First-principles data

compound, symmetry, case, method, result
MnHC2O3, P21/c, at T = 300 K, r2SCAN, percent of heat-carrying phonon scattering due to four-phonon processes 12; Wigner coherence term as a percentage of total κL 17
ZrTa(PO4)3, R3c, at T = 300 K, r2SCAN, percent of heat-carrying phonon scattering due to four-phonon processes 17; Wigner coherence term as a percentage of total κL 39
FeGa2(PO4)3, C2, at 300 K, r²SCAN+U, percent of heat-carrying phonon scattering due to four-phonon processes 7; Wigner coherence term as a percentage of total κL 8
YCu7O12, Im-3, at T = 600 K, r2SCAN, percent of heat-carrying phonon scattering due to four-phonon processes 9; Wigner coherence term as a percentage of total κL 12
Sr6Co(CN2)2N3, P21212, at 300 K, r2SCAN, percent of heat-carrying phonon scattering due to four-phonon processes 8; Wigner coherence term as a percentage of total κL 20
CaSO4, P6222, at 600 K, r2SCAN, percent of heat-carrying phonon scattering due to four-phonon processes 19; Wigner coherence term as a percentage of total κL 33
SiO2, P21/c, at T = 300 K, r2SCAN, percent of heat-carrying phonon scattering due to four-phonon processes 11; Wigner coherence term as a percentage of total κL 17
Ca3Al2Ge3O12 garnet, -, at T = 300 K, r2SCAN, percent of heat-carrying phonon scattering due to four-phonon processes 3; Wigner coherence term as a percentage of total κL 12
quadruple perovskite SrCu3Sn4O12, -, at T = 600 K, r2SCAN, percent of heat-carrying phonon scattering due to four-phonon processes 8
double perovskite Sr2CoNbO6, Fm-3m, at T = 600 K, r²SCAN+U, percent of heat-carrying phonon scattering due to four-phonon processes 26; Wigner coherence term as a percentage of total κL 18
Ca(HF2)2, Fddd, at T = 300 K, r2SCAN, percent of heat-carrying phonon scattering due to four-phonon processes 15
BaGa2SiO6, C2/c, at T = 300 K, r2SCAN, percent of heat-carrying phonon scattering due to four-phonon processes 16; Wigner coherence term as a percentage of total κL 22
Ba2BN2F, Pnma, at T = 300 K, r2SCAN, percent of heat-carrying phonon scattering due to four-phonon processes 11; Wigner coherence term as a percentage of total κL 12
AlPO4, I-4, at 300 K, r2SCAN, percent of heat-carrying phonon scattering due to four-phonon processes 12; Wigner coherence term as a percentage of total κL 3
filled skutterudite ThOs4As12, -, at T = 600 K, r2SCAN, percent of heat-carrying phonon scattering due to four-phonon processes 9; Wigner coherence term as a percentage of total κL 8
Sr2BN2Br, R-3m, at T = 300 K, r2SCAN, percent of heat-carrying phonon scattering due to four-phonon processes 15; Wigner coherence term as a percentage of total κL 1
K3Y(BO3)2, Pnnm, at T = 300 K, r2SCAN, percent of heat-carrying phonon scattering due to four-phonon processes 23; Wigner coherence term as a percentage of total κL 36
LaCrO4(OH), P21/c, at T = 300 K, r2SCAN, percent of heat-carrying phonon scattering due to four-phonon processes 13; Wigner coherence term as a percentage of total κL 26
CdSeO4·H2O, P21/c, at 300 K, r2SCAN, percent of heat-carrying phonon scattering due to four-phonon processes 12; Wigner coherence term as a percentage of total κL 19
Mn2(SO4)(OH)2, C2/c, at T = 300 K, r²SCAN+U, percent of heat-carrying phonon scattering due to four-phonon processes 12; Wigner coherence term as a percentage of total κL 14
NaYP2O7, P21, at 300 K, r2SCAN, percent of heat-carrying phonon scattering due to four-phonon processes 10; Wigner coherence term as a percentage of total κL 33
anti-bixbyite Mg3P2, -, at T = 600 K, r2SCAN, percent of heat-carrying phonon scattering due to four-phonon processes 7; Wigner coherence term as a percentage of total κL 18
Rb2MnH5, P4/mmm, at 300 K, r2SCAN, percent of heat-carrying phonon scattering due to four-phonon processes 19; Wigner coherence term as a percentage of total κL 6
K2SrV4O12, P4/nbm, at T = 300 K, r2SCAN, percent of heat-carrying phonon scattering due to four-phonon processes 13; Wigner coherence term as a percentage of total κL 33
NaFeMo2O8, C2/c, at T = 300 K, r²SCAN+U, percent of heat-carrying phonon scattering due to four-phonon processes 14; Wigner coherence term as a percentage of total κL 33
Ba2Sc2(B2O5)(BO3)2, C2/c, at T = 300 K, r2SCAN, percent of heat-carrying phonon scattering due to four-phonon processes 12; Wigner coherence term as a percentage of total κL 30
CuF3, Im-3, at T = 300 K, r2SCAN, percent of heat-carrying phonon scattering due to four-phonon processes 8; Wigner coherence term as a percentage of total κL 7
Pt(NO3)2, P21/c, at T = 300 K, r²SCAN+rVV10, percent of heat-carrying phonon scattering due to four-phonon processes 8; Wigner coherence term as a percentage of total κL 3
BiTiSbO6, P312, at 300 K, r2SCAN, percent of heat-carrying phonon scattering due to four-phonon processes 20; Wigner coherence term as a percentage of total κL 25
ordered Sr0.5Ca0.5CO3, Pmc21, at T = 300 K, r2SCAN, percent of heat-carrying phonon scattering due to four-phonon processes 10; Wigner coherence term as a percentage of total κL 21
Pd(SO4)2, C2/m, at T = 600 K, r²SCAN+rVV10, percent of heat-carrying phonon scattering due to four-phonon processes 17; Wigner coherence term as a percentage of total κL 9
BaZn2(BO3)2, P212121, at 300 K, r2SCAN, percent of heat-carrying phonon scattering due to four-phonon processes 15; Wigner coherence term as a percentage of total κL 33